Computed values

clean Si(111) (2×2) surface with adatoms and rest atoms, etch step ClF3(g) → ClF2 (on 1 Si) + F (on 1 Si) (ClF3 breaking its Cl-F bond), lateral cell area of 1.54 nm² | r²SCAN+rVV10 (remark: not checked against measurements; no saddle was found) | activation energy from the initial state 0.00 eV
hydroxyl-covered β-Ga2O3(010) surface bearing 5.8 terminal and 5.8 bridging OH groups nm⁻², reaction O-H* + SnCl4 → O-SnCl3* + HCl (first ligand exchange), 1.37 nm² slab cell | rev-vdW-DF2//r²SCAN+rVV10 (remark: r2SCAN+rVV10 missed its lab check on barriers) | activation barrier from the adsorbed state 1.24 eV | apparent activation energy (TS relative to the separated reactants) -0.25 eV | barrier for the back reaction of the adsorbed products 0.11 eV
bare rutile GeO2(110), etch step SOCl2(g) → Cl (on 1 Ge) + SOCl (on 1 Ge and 1 O) (SOCl2 breaking its S-Cl bond), 1.07 nm² cell | HSE06-D3(BJ)//r²SCAN+rVV10 (remark: not checked against measurements; sensitive to the slab's thickness) | energy barrier from the adsorbed reactants to the transition state 0.27 eV | E(TS) − E(separated reactants) -0.80 eV | backward barrier 0.93 eV | overall barrier height (largest energy of any state relative to any preceding state) 0.27 eV
H-covered Ge(001)-2×1, reaction SnH4(g) + H* → SnH3* + H2(g) (exchange with a surface group; the two bonds swap partners) at a surface Ge atom, 2.56 nm² cell | HSE06-D3(BJ)//r²SCAN+rVV10 (remark: not checked against measurements) | activation barrier from the adsorbed state 1.70 eV | apparent activation energy (TS relative to the separated reactants) 1.32 eV | barrier for the back reaction of the adsorbed products 2.12 eV | Ea,overall incl. desorption (largest energy increase from any state to a later one) 1.70 eV
α-AlF3(01-12) with one extra AlF3 formula unit, ligand transfer F* + Ga(NMe2)3 → NMe2* + GaF(NMe2)2, which hands NMe2 to the added Al atom (originally bonded to 5 F), lateral cell area of 1.92 nm² | RPBE//r²SCAN+rVV10 (remark: r2SCAN+rVV10 missed its lab check on barriers; a higher saddle may lie on the way; the saddle may be that of another motion) | intrinsic activation energy (relative to the adsorbed reactant) 1.09 eV | energy of the transition state relative to the isolated reactants 0.90 eV | ETS − E_products(ads) 1.53 eV
a-SiO2 surface with OH coverage of 4.1 nm⁻², etch step (*O)2SiF2 + SF4(g) → (*O)SiF3 + *OSF3 (SF4 breaking the Si-O back bond; once the site has reacted with 1 HF), Si site, starting coordination 2 F (1.57, 1.58 Å) + 2 O (1.59, 1.61 Å), rupture of the 1.61 Å bond, lateral cell area 1.45 nm² | HSE06-D3(BJ)//r²SCAN+rVV10 (remark: r2SCAN+rVV10 missed its lab check on barriers; a higher saddle may lie on the way; a lower path may exist; one patch of a glass that a learned potential made; one site of one small amorphous model; the surface is metastable, as it has a lower form) | energy barrier from the adsorbed reactants to the transition state 0.83 eV | E(TS) − E(separated reactants) 0.25 eV | backward barrier 0.52 eV
H-terminated InN(0001) apart from the reaction site, reaction N2H4(g) + CH3* → N2H3* + CH4(g) (exchange with a surface group; the molecule's H atom bonds to the surface group's C atom, and the rest of the molecule stays on the surface) at a surface In atom, H coverage of 3/4 monolayer, adjacent In-H group, surface supercell of 1.30 nm² | r²SCAN+rVV10 (remark: not checked against measurements) | activation barrier from the adsorbed state 1.34 eV | apparent activation energy (TS relative to the separated reactants) -0.34 eV | barrier for the back reaction of the adsorbed products 0.42 eV
(110) surface of AlAs, otherwise clean, reaction SiH3* → SiH2* + H* (decomposition of an adsorbed fragment; the group's H moves to a surface Al atom that is two bonds from its site, and its Si atom bonds to a surface As atom that is three or more bonds from its site) at two bonded surface atoms (Al-SiH3 and As-H), periodic cell with a 1.36 nm² cross section | rev-vdW-DF2//r²SCAN+rVV10 (remark: r2SCAN+rVV10 missed its lab check on barriers) | Ea 0.76 eV | reverse activation barrier Ea,r 0.74 eV